Simulation summary

When a germanium–silicon divacancy (Va$_{Ge}$–Va$_{Si}$) in zinc-blende SiGe in F$\bar{4}$3m (an ordered alloy, charge -2, spin 1, about Cs symmetry, nucleus: Ge with 3 Si at 2.41 to 2.44 Å, 3.41 Å from the atom with the most spin) is calculated with HSE06 hybrid DFT (remark: the isotropic part lacks core polarization), the ⁷³Ge isotropic HF parameter a is -115 MHz and the anisotropic ⁷³Ge hyperfine coupling constant b (A∥ = a + 2b) is -5.30 MHz. When the divacancy (Va$_{Ge}$–Va$_{Ge}$) in Ge (germanium) (at the measured lattice, charge -1, spin 1/2, about Cs symmetry, nucleus: Ge with 3 Ge at 2.47 to 2.54 Å, 4.49 Å from the atom with the most spin, mean of 2 alike) is calculated with r2SCAN on HSE06 geometries (remark: this charge is never the stable one; may be spin-contaminated; the isotropic part lacks core polarization), the ⁷³Ge isotropic HF parameter a is -64.9 MHz and the anisotropic ⁷³Ge hyperfine coupling constant b (A∥ = a + 2b) is -2.98 MHz. We ran PBEsol on HSE06 geometries on an oxygen divacancy (Va$_{O}$–Va$_{O}$) in α-quartz germanium(IV) oxide in P3$_1$21 (charge +1, spin 1/2, about C1 symmetry, nucleus: Ge with 4 O at 1.70 to 1.92 Å, part of the defect, 4.74 Å from the atom with the most spin) (remark: this charge is never the stable one; the isotropic part lacks core polarization) and found that its ⁷³Ge isotropic HF parameter a is -0.02 MHz and its anisotropic ⁷³Ge hyperfine coupling constant b (A∥ = a + 2b) is -0.02 MHz.